Computed values

1. Ti2Ag5(110) surface (I4/mmm), thickness t = 8.2 Å: WC (remark: doubtful: it includes the strain energy of another functional's geometry) surface formation energy 1.62 J/m²